Computed values

formula	case	method	normal stress (at 0% strain) [GPa]	normal stress (at 3% strain) [GPa]	normal stress (at 6% strain) [GPa]	normal stress (at 9% strain) [GPa]	normal stress (at 12% strain) [GPa]	normal stress (at 15% strain) [GPa]
Sb on Cu sites at the Σ9 (221)[1-10] STGB in fcc Cu	Sb at one atom per 0.39 nm² of GB, loading along the GB normal at 0 K, no Poisson relaxation, 80-site bicrystal cell, narrowest dimension 5.1 Å, GB separation 12 Å, strain from clean bicrystal length L<sub>0</sub>, σ > 0 in tension	RPBE	-3.5	1.4	4.9	7.3	9.2	10.1